La4P3Br [Cmmm] | linear response in r²SCAN | electron-phonon interaction constant λ: 0.25
Na2Cu2HfS4 [C2/m] | PBEsol with ACBN0's U's | site-averaged ACBN0 Hubbard correction U for the p manifold of the anion with the highest electronegativity: 2.3 eV
tetragonal BaPd2As2 [P4/mmm, #123] | DFT (r2SCAN) | ħω_p (r²SCAN): 4.25 eV | ρ(300 K) for 8 nm × 8 nm wire from r2SCAN: 36.8 μΩ cm | r2SCAN electron-phonon resistivity at 77 K in the Ziman approximation: 5.59 μΩ cm | Drude relaxation time at 300 K (r2SCAN): 9.9 fs | r2SCAN relative temperature coefficient of the electron-phonon resistivity, d(ln ρ)/dT, at 300 K: 0.347 % per K | maximum-to-minimum directional resistivity ratio: 2.15
monoclinic ordered MgSiAs1.5P0.5 [C2, #5] | hybrid DFT (HSE06) | calculated energy band gap: 1.80 eV